corundum (aluminum oxide), (Ga_Al + N_O) complex, q = 0, S = 1/2, approximately C1 symmetry by DFT-HSE06 → total spin-up minus spin-down population of the Al atoms 0.03 electrons, total spin-up minus spin-down population of the Ga atoms 0.00 electrons, total spin-up minus spin-down population of the N atoms 0.81 electrons, total spin-up minus spin-down population of the O atoms 0.15 electrons
wurtzite AlN (space group P63mc), Si on Al's site next to Ti on Al's site, charge 0, spin 1, about C1 symmetry by DD-PBE0 on HSE06 geometries → total spin-up minus spin-down population of the Al atoms 0.16 electrons, total spin-up minus spin-down population of the N atoms 0.24 electrons, total spin-up minus spin-down population of the Si atoms 0.01 electrons, total spin-up minus spin-down population of the Ti atoms 1.59 electrons